Calculated properties

| Formula | Symmetry | System | Method | Remark | Result |
|---|---|---|---|---|---|
| gas-phase atomization of NS to N + S | - | - | ωB97M-V//ωB97X-D3(BJ) | not checked against measurements | bond dissociation energy (BDE) at 0 K 4.89 eV |
| Cl-covered Ge(001)-2×1 | - | reaction SiCl2(g) + Cl* → SiCl3* (insertion in a surface bond) at a surface Sn atom next to Ge, 2.56 nm² cell | r²SCAN+rVV10 | - | zero-point energy correction to the reaction energy from the separated reactants to the product 0.07 eV |
| amorphous SiO2 with 4.1 OH per nm² | - | reaction O-H* + Ru(cymene)(chd) → O-Ru(chd)(cymene·H)* (Ru(cymene)(chd) = (1,3-cyclohexadiene)(p-cymene)ruthenium) at a full inhibitor layer of bis(dimethylamino)dimethylsilane (bound by SiMe2(NMe2)2 + H* → SiC4H12N* + C2H7N; 2.1 per nm²), 1.45 nm² cell, gas at 10 Pa | transition-state theory on optB88-vdW//r²SCAN+rVV10 | not checked against measurements; from a constrained structure, not a true saddle; one patch of a glass that a learned potential made; the slab has a lower form; with estimated vibrations | log10 of the first-order rate constant for reaction of the adsorbed species, in s⁻¹, at 250 °C -7.4 |
| hydroxylated wurtzite ZnO(0001), with 5.6 bridging OH per nm², after adsorbing 7.4 HF per nm² | - | 1.08 nm² cell | r²SCAN+rVV10 | a rebuilt layer, which a real surface needn't reach; from a provisional projection; the polar slab has an unscreened field | average ICOHP of the F-Zn bonds for added F coordinated to 2 Zn -1.15 eV; average F–Zn ICOBI of added F atoms coordinated to 2 Zn 0.13 |
| Zr-O bond breaking by HF(aq) in ZrO2 modeled as a Zr(OH)3-OZr(OH)3 cluster | - | 3 additional explicit waters, etchant concentration 1 mol/L, via initial coordination of the entering group to the metal | r²SCAN-D4/SMD//B3LYP-D4 | this method missed its lab check; the metal has fewer neighbors than in many solids, so may react far more easily than its film; the metal may hold too few waters; ωB97M-V's barriers on metals are below measured ones; forms with a further bridge, which can be much lower, were left out | free energy of activation ΔG_act (25 °C, max. rise from reactants or any prior minimum) 47.5 kJ/mol; log10(k_Eyring/s⁻¹) per bond at 25 °C with 1 mol/L etchant 4.5 |
| ZrHfO4 | Pc | Ti_Hf, polar orthorhombic phase, Hf and Zr in alternate (001) planes, charge -2, spin 1, about C1 symmetry, nucleus: Zr with 7 O at 2.05 to 2.34 Å, 3.38 Å from the atom with the most spin | r²SCAN on HSE06 geometries | - | Voronoi atomic spin population ρ 0.030 electrons |
| bixbyite In2O3 | Ia-3 | interstitial Li, with the pure elements as reservoirs | r²SCAN with HSE06 band edges | a lower state may be missing; not checked against measurements | energy of defect formation with the Fermi level at the gap centre -2.46 eV; stable charge state q at midgap EF 1 e |
| OH-terminated m-HfO2(-111) (terminal OH: 2.3 nm⁻², bridging OH: 2.3 nm⁻²) | - | surface Hf atom (bonded to 6 O, and to Cl of the adsorbate; 1.9 Å below the adsorbate-free surface's top heavy atom; one of 2 alike) beside the adsorbed product of the step O-H* + Si2Cl6 → O-Si(SiCl3)Cl2* + HCl (SiCl3 = trichlorosilyl), 0.76 nm⁻² coverage | PBEsol ΔSCF on r²SCAN+rVV10 geometries | its lab check passed, but had no case like this; the product may have lower forms; less sure, as electrons probably drifted into a level that the hole pulls down; less sure for a transition metal in a compound | XPS chemical shift of Hf 4f7/2 from the substrate component 0.16 eV |
| wurtzite GaN with Mg on 12.5% of the cation sites and Ti on 12.5% of the cation sites | - | stress-free, one quasi-random Ga36Mg6Ti6N48 cell | HSE06 on r²SCAN+rVV10 geometries | this method missed its lab check | calculated band gap (counting any defect levels) 2.69 eV |
| a-InGaZnO (In:Ga:Zn = 1:3:6) | - | O atom (bonded to 4 Zn; 3.75 Å from the defect) at an O vacancy (charge +2; the missing O was bonded to 2 Ga and 2 Zn; nearest metals Zn at 2.4 Å, Ga at 2.4 Å, Zn at 2.5 Å, Ga at 3.0 Å and Zn at 3.1 Å) | r²SCAN | such values missed their lab check; a learned potential made the glass | ¹⁷O quadrupole coupling constant (C_Q) 2.33 MHz; quadrupole asymmetry parameter η 0.71 |
| amorphous MoO3 with 4.1 OH per nm² (a model of molybdenum's native oxide) | - | reaction O-H* + Ru(tmm)(CO)3 → O-Ru(CO)3(tmm·H)* (Ru(tmm)(CO)3 = tricarbonyl(trimethylenemethane)ruthenium) at a full inhibitor layer of acetic acid (bound by AcOH + OH* → C2H3O2* + H2O; 4.1 per nm²), less one molecule per cell,, 1.46 nm² cell | rev-vdW-DF2//r²SCAN+rVV10 | not checked against measurements; a structure isn't fully relaxed; from a constrained structure, not a true saddle; one patch of a glass that a learned potential made; the reference layer relaxed to a lower form | saddle-point energy relative to the isolated reactants 0.58 eV; activation energy Ea referenced to the adsorbed state 1.05 eV; TS energy on the inhibited surface relative to that on the uninhibited surface, each at its best site 0.40 eV |
| TiSi2 | Fddd | C54-type structure, setting with b < a < c, sheared along [100] on the (001) plane, remaining stresses relaxed to zero | r²SCAN | - | d(Si–Si) (most elongated Si–Si bond, shear strain γ = 17.5%) 2.652 Å; d(Si–Si) (most elongated Si–Si bond, shear strain γ = 21%) 2.714 Å; d(Si–Si) (most elongated Si–Si bond, shear strain γ = 24.5%) 2.792 Å; d(Si–Si) (most elongated Si–Si bond, shear strain γ = 26.2%) 2.835 Å; d(Si–Si) (most elongated Si–Si bond, shear strain γ = 28%) 2.878 Å |